compound	theory	dTS(ad–Al), shortest, lowest-barrier hop [Å]	elevation above the unadsorbed surface's outermost atom at the activated state of the easiest hop [Å]	Bader charge at the transition state of the lowest-barrier hop [e]	size of the adatom's Hirshfeld spin moment at the activated state of the easiest hop [μB]
individual Co adatom on Al(111) at +3% (tensile) in-plane biaxial strain	r²SCAN+rVV10	2.39	1.66	-1.16	1.99